Computed values

Formula  Space group  System  Theory  Remark  Result
alpha-quartz SiO2  P3221  substitutional Cd impurity at the Si site (Cd_Si), q = +1, S = 3/2, approximately C1 symmetry  PBEsol on HSE06 geometries  a lower, rearranged state exists  net spin on all the Cd atoms 0.01 electrons; net spin on all the O atoms 2.99 electrons; net spin on all the Si atoms 0.00 electrons
chlorinated rutile TiO2(110), with 2.6 terminal Cl and 2.6 bridging Cl per nm²  -  etch step *TiCl2 + HCl(g) → *TiCl2-Cl + H (on 1 O), where Cl is shared with Ti (HCl splitting its H-Cl bond), at a site where one Ti atom starts bonded to O at 1.83, O at 1.84, O at 1.96, O at 2.01, Cl at 2.47, Cl at 2.50 Å, 1.15 nm² cell  r²SCAN+rVV10  includes the strain of a crowded layer; sensitive to the slab's thickness  zero-point correction to the adsorption energy before reaction 0.04 eV
wurtzite AlN  -  O–vacancy defect pair (O_N–Vac_N), charge -1, Cs symmetry, atom: the defect's O, with 3 Al as neighbours  HSE06 at r²SCAN's lattice  -  single-atom (Einstein) wavenumber (stiffest axis, with all other atoms held) 604 cm-1
amorphous In-Zn-O with In:Zn = 1:3  -  Zn atom (bonded to 4 O; 3.62 Å from the defect) at an O vacancy (charge 0; the missing O was bonded to 2 In and 2 Zn; nearest metals In at 1.5 Å, In at 2.0 Å, Zn at 2.5 Å, Zn at 2.9 Å and Zn at 3.0 Å)  r²SCAN  not checked against measurements; a learned potential made the glass; includes a lasting rearrangement of the glass; with the core hole its sign may differ  initial-state Zn 1s binding-energy shift (relative to its element's mean in the defect-free film) -0.15 eV; initial-state Zn 1s binding-energy shift (relative to the same atom without the defect) 0.05 eV
wurtzite-phase AlN(0001) layer between two aluminum (111) contacts held at the same potential  -  12-cation-layer film, fcc Al electrodes strained to the film's lattice, monodomain, sharp interfaces  RPBE on r²SCAN+rVV10 geometries  not checked against measurements; an electrode reconstructed  out-of-plane electric field in the film (negative if it opposes the polarization) 0.4 MV/cm
bare (001) surface of monoclinic HfO2  -  O atom (in HO2; bonded to H and O, and to Hf of the surface; donating an H bond to O) of reacted H2O2 (split into HO2 (on Hf) and H (on O)), adsorbed at an areal density of 0.95/nm²  r²SCAN on r²SCAN+rVV10 geometries  the surface is metastable, as it has a lower form; other products may be lower; less sure, as electrons probably drifted into a level that the hole pulls down  Bader charge of O (with the core hole, counting its charge) -0.49 e; adsorbate's gain of Bader electrons with the core hole (which overstates the charge transfer) 0.37
Si0.5Ge0.5(100)-(2×1) with the dangling bond of every dimer atom saturated by one Cl  -  F atom (in FN; bonded to N) of reacted NF3 (split into FN (on Ge and Si), F (on Si) and F (on Ge)), adsorbed at an areal density of 0.82/nm²  HSE06 ΔSCF on r²SCAN+rVV10 geometries  one random arrangement of the alloy; other products may be lower; less sure, as electrons probably drifted into a level that the hole pulls down  core-level F 1s binding energy (from the vacuum level of the adsorbate-free surface, calibrated to one measured line) 691.04 eV
a Ge dangling bond (backed by two Si and one Ge) near the interface of SiO2 on relaxed Si0.5Ge0.5(001)  -  0.5 Å into the Si0.5Ge0.5 from interface 2, total charge 0, reaction: Ge• + H2O → Ge-OH + H  r²SCAN+rVV10 + transition-state theory with a kT/h prefactor  one path at one site in one model; the released atom ends up bonded, not free; not checked against measurements  log10 of the zero-point-corrected forward rate per second (at 125 °C) 0.6; log10 of the zero-point-corrected forward rate per second (at 400 °C) 5.8; log10 of the zero-point-corrected reverse rate per second (at 125 °C) 3.3; log10 of the zero-point-corrected reverse rate per second (at 400 °C) 7.4
tetragonal PbTiO3  P4mm  Ce on Pb's site, in the growth that favours it most, with chemical potentials relative to the elements of -5.8 eV for Ce and 0 eV for Pb  r²SCAN with HSE06 band edges  not checked against measurements  formation energy with Fermi level at valence band top (charge +2) -3.00 eV; formation energy with Fermi level at valence band top (charge +1) -1.73 eV; formation energy with Fermi level in mid gap -0.20 eV
amorphous In-Ga-O with In:Ga = 2:1  -  hydroxyl's O at interstitial H (charge -1; with two electrons trapped on metals)  HSE06 ΔSCF on r²SCAN geometries  a learned potential made the glass; most sites may ionize in a larger cell; some sites aren't minima in HSE06; some sites include a lasting rearrangement of the glass; most sites are probably less stable than at charge +1  scatter (1σ) of the core-level O 1s binding-energy shift (over 33 sites) 0.51 eV
amorphous In-Ga-O with In:Ga = 1:5  -  O atom (bonded to 3 Ga; 3.63 Å from the defect) at interstitial H (charge -1; as a hydroxyl; nearest metals Ga at 2.5 Å, Ga at 2.5 Å, Ga at 2.6 Å, Ga at 2.6 Å and Ga at 3.0 Å)  r²SCAN  such values missed their lab check; a learned potential made the glass; metals trap two of the electrons, and in HSE06 such forms are almost never as stable as charge +1  quadrupole coupling C_Q of ¹⁷O 5.33 MHz; field-gradient asymmetry η 0.26
gaseous Co(MeCp)(C4H6)⁻  -  doublet, rearranged, anion of: (butadiene)(methylcyclopentadienyl)cobalt  r²SCAN-D4//ωB97X-D3(BJ)  a ground state's spin is unsure  electronic energy of the quartet relative to the doublet 0.48 eV
H interstitial near where HfO2 meets the (0001) face of GaN  -  1.1 Å into the amorphous HfO2 from interface 1, the Ga face, (0001), of GaN against HfO2, bonded to 1 O at charge +1, bonded to 1 Ga + 1 Hf at charge -1, Fermi level at the VBM of GaN, against H2 molecules  r²SCAN  one site in one model; the H stays a proton, with its electrons on the stack's own atoms; not checked against measurements  formation energy (charge 0) 2.28 eV
β-ZrF4(100) decorated with a single ZrF4 unit  -  reaction Zr* + 4 F* + 4 H2O(g) → Zr(OH)4(g) + 4 HF(g) at the added Zr atom (originally bonded to 6 F), cell area 1.54 nm²  r²SCAN+rVV10  this method missed its lab check on which materials etch  overall reaction energy per atom removed 4.42 eV
oxygen interstitial (O_i) in the vicinity of the SiO2–4H-SiC(1-100) interface  -  4.7 Å into the amorphous SiO2 from interface 2, bonded to 1 O + 1 Si at charge 0, bonded to 2 Si at charge -2, Fermi level at the VBM of 4H-SiC, against O2 molecules  r²SCAN  one site in one model; not checked against measurements  formation energy (charge 0) 1.36 eV; formation energy (charge -1) 2.07 eV; formation energy (charge -2) 3.09 eV
4H-SiC  P63mc  Si on C's site next to vanadium (V, which isn't a vacancy) on Si's site, 4H polytype, charge +1, on the C site with 4 Si at 1.89 Å and the Si site with 4 C at 1.88 to 1.89 Å, atom: C with 3 Si at 1.88 to 1.91 Å and 1 V at 1.91 Å, 1.9 Å from the defect  HSE06 ΔSCF on r²SCAN geometries  such values missed their lab check  core-level C 1s binding-energy shift (relative to the same site in the perfect crystal) 0.35 eV; core-level C 1s binding-energy shift (relative to the mean over C's sites in the perfect crystal) 0.33 eV
surface step Ir(CH2CHCH2)(CO)3* + H* → Ir(CO)3* + CH3CHCH2* on an Ir(211) slab carrying 5.5 preadsorbed H atoms per nm²  -  A = 1.82 nm²  RPBE//rev-vdW-DF2  an adsorbed state may be short-lived; it may split as it lands; only an estimate, as no saddle converged  activation barrier from the separately adsorbed reactants 0.67 eV
amorphous In-Ga-Zn oxide (In:Ga:Zn = 5:1:6)  -  Zn atom (bonded to 4 O at 1.89 to 2.14 Å), defect-free, quenched sample 6  HSE06 on r²SCAN geometries  such values missed their lab check; a learned potential made the glass  quadrupole coupling C_Q of ⁶⁷Zn -28.1 MHz
amorphous Ga-Zn-O with Ga:Zn = 1:2  -  Zn atom (bonded to 4 O; 3.43 Å from the defect) at an O vacancy (charge 0; the missing O was bonded to 1 Ga and 3 Zn; nearest metals Ga at 1.4 Å, Zn at 1.6 Å, Zn at 2.2 Å, Zn at 2.3 Å and Zn at 3.2 Å)  r²SCAN  such values missed their lab check; a learned potential made the glass  quadrupole coupling C_Q of ⁶⁷Zn 39.0 MHz; field-gradient asymmetry η 0.56
pristine Ru(0001) slab  -  band of the bend of CH bonded to two C and Ru (mixed with the C-C stretch of CH bonded to two C and Ru; the 3rd highest in wavenumber of 7 such; one mode per cell) at the reacting site after the step C5H5* → C5H4* + H* (earlier: Cp is adsorbed alone), simulation cell of 1.0 nm²  GGA-PBEsol  such values missed their lab check in r2SCAN+rVV10; the product may have lower forms  harmonic wavenumber 1018 cm-1
reaction AlH(iPr-amd)* → Al(iPr-amd)* + H* on Al/Cu-terminated θ-CuAl2(101)  -  iPr-amd: N,N'-diisopropylacetamidinate  RPBE//rev-vdW-DF2  this method puts whole depositions too far uphill  reaction energy (each species adsorbed separately) 0.01 eV
Al2O3(0001) (α phase, clean surface)  -  Si atom (bonded to 2 H, and to O and Al of the surface) of intact adsorbed SiH2, adsorbed at an areal density of 0.73/nm²  HSE06 ΔSCF on r²SCAN+rVV10 geometries  not checked against measurements; at best metastable, as a reacted form is lower  core-level Si 2p3/2 binding-energy shift (relative to Si bonded to 2 H in gaseous SiH2) -2.90 eV
tetragonal Ti2CN  I41/amd  interstitial O (O_i), O kicks out one N and occupies its site, H2O and H2 partial pressures of 1 bar each, neglecting compound formation  RPBE on rescaled r²SCAN geometries  not checked against measurements; the lowest interstitial has a host atom off its site, which may take a high barrier to reach; in the undisturbed crystal it would dissolve less, bind to vacancies much more strongly and perhaps move faster  log10 of the solubility in O atoms per host atom (100 °C) -42.9; log10 of the solubility in O atoms per host atom (400 °C) -24.5; log10 of the solubility in O atoms per host atom (800 °C) -15.9
HfZrO4  Cmmm  Ba on Hf's site  HSE06  this charge state isn't settled  distance from the Ba atom to its nearest neighbour, O (charge +2) 2.37 Å; displacement of the Ba atom from the lattice site (charge +2) 0.75 Å; distance from the Ba atom to its nearest neighbour, O (charge +1) 2.39 Å; displacement of the Ba atom from the lattice site (charge +1) 1.03 Å; distance from the Ba atom to its nearest neighbour, O (charge -2) 2.39 Å; displacement of the Ba atom from the lattice site (charge -2) 0.35 Å